Calculated properties

1. ordered Cs0.2Na0.8Br (I4mm): r2SCAN+rVV10 ΔHf -1.76 eV per atom
2. PbSiO3 (Pna2_1): PBE ΔHf -2.15 eV per atom; vs lab value: PbSiO3 (phase not stated): formation enthalpy -1145.7 kJ/mol (298 K)
3. GdBiCo2O6 (Pmc2_1): r²SCAN ΔHf -1.88 eV per atom
4. KGaS2 (I-42d): r²SCAN ΔHf -1.19 eV per atom
5. Ta2GeN (P6_3/mmc): r²SCAN ΔHf -0.58 eV per atom
6. UAsS (I4/mmm): r²SCAN ΔHf -1.46 eV per atom
7. FeSnF5 (I4): r²SCAN ΔHf -2.45 eV per atom
8. Na2Mn(SO4)F2 (P2_1/m): r²SCAN ΔHf -2.17 eV per atom
9. Y2ThS4 (Cmmm): r²SCAN ΔHf -2.22 eV per atom
10. PBrF2 (Pnma): r2SCAN+D4 ΔHf -1.75 eV per atom
11. Ca2LaLuO5 (R3m): r²SCAN ΔHf -3.41 eV per atom
12. PtSnS (P2_13): PBE ΔHf -0.57 eV per atom
13. K3Mn2OsH9 (R-3m): r2SCAN+rVV10 ΔHf -0.26 eV per atom
14. Na5CoO4F2 (C2/c): r²SCAN ΔHf -1.88 eV per atom
15. KTlTe (P6_3/mmc): r²SCAN ΔHf -0.76 eV per atom
16. Rb3VO4 (P2_1): r²SCAN ΔHf -2.32 eV per atom
17. PdCl2 (R-3): PBE ΔHf -0.54 eV per atom; vs lab value: PdCl2 (phase not stated): formation enthalpy -172 kJ/mol
18. HfMo2B6 (P6/mmm): PBE ΔHf -0.54 eV per atom
19. W2TeSeI2 (Imm2): r²SCAN ΔHf -0.19 eV per atom
20. AlVO4 (Cmcm): r²SCAN ΔHf -2.84 eV per atom
21. CuNiBr4 (P2_1): r2SCAN+U+rVV10 ΔHf -0.53 eV per atom
22. Cs2BiAlO4 (Pmn2_1): r²SCAN ΔHf -2.00 eV per atom
23. Rh2Sn (Pnma): PBE ΔHf -0.34 eV per atom
24. YIrSi (P-6m2): r²SCAN ΔHf -1.03 eV per atom
25. Ca2CoO2Br2 (P3m1): r2SCAN+U+rVV10 ΔHf -2.10 eV per atom
26. simple cubic P: LDA ΔHf -0.03 eV per atom; vs lab value: P (red): formation enthalpy -17.6 kJ/mol, or -0.182 eV/atom (298.15 K)
27. V2Ni21B6 (Fm-3m): r²SCAN ΔHf -0.27 eV per atom
28. TlAgTe (P63/mmc): PBE ΔHf -0.21 eV per atom; vs lab value: TlAgTe (Pnma): formation enthalpy -63.6 kJ/mol (298 K, EMF)
29. MAX-phase Ta2GaC: r²SCAN ΔHf -0.58 eV per atom
30. MgGa2As2 (R-3m): r2SCAN+rVV10 ΔHf -0.42 eV per atom
31. ScRu2C2 (Pbcm): r²SCAN ΔHf 0.00 eV per atom
32. TcOF2 (Cc): r2SCAN+rVV10 ΔHf -2.15 eV per atom